Calculated properties

At the r2SCAN+rVV10 level, tetragonal (P42/nmc) ZrO2 co-doped with Y on 6.25% and Gd on 6.25% of the cation sites, with compensating vacancies on 3.12% of the O sites (stress-free, one quasi-random Zr28Y2Gd2O62 cell) (remark: not checked against measurements) shows a smallest pseudocubic lattice constant of 5.133 Å, an intermediate pseudocubic lattice parameter of 5.136 Å and a long-axis lattice parameter of the pseudocubic cell of 5.159 Å.

According to LDA, Al:HfO2 in the antipolar Pbca phase, 6.25 cation% Al, with compensating V_O on 1.56% of O sites (clamped to the polar phase's (001) plane at -2% biaxial strain, in its own lowest orientation, one quasi-random Hf30Al2O63 cell) (remark: not checked against measurements) has a smallest pseudocubic lattice constant of 4.859 Å, an intermediate pseudocubic lattice parameter of 5.063 Å and a long-axis lattice parameter of the pseudocubic cell of 5.151 Å.